DFT results

trigonal Ni$_{2}$Cu$_{3}$ [P$\bar{3}$m1] by r2SCAN -> DOS near E$_{F}$ (about ±0.2 eV) 1.079 states/eV per atom, direction-averaged Drude plasma frequency 3.512 eV, unscreened plasma energy in the basal plane 2.810 eV, ħω_p,c 4.605 eV, ρ × λ (directional average) 12.63 10⁻¹⁶ Ω m², resistivity–mean free path product in the basal plane 13.95 10⁻¹⁶ Ω m²
VTiSiC3 [P3m1], +3.6% shear strain between [11-20] and [1-100] by PBEsol -> DOS near E$_{F}$ (about ±0.2 eV) 0.429 states/eV per atom, strain energy E$_{s}$ 4.627 meV per atom, stress in shear 3.645 GPa
hexagonal Pd$_{2}$Si$_{3}$ [P6$_{3}$/mmc] by LDA -> DOS near E$_{F}$ (about ±0.2 eV) 0.273 states/eV per atom
orthorhombic SrSb [Immm] by WC -> DOS near E$_{F}$ (about ±0.2 eV) 0.231 states/eV per atom, average electron speed at the Fermi level 3.518 10⁵ m/s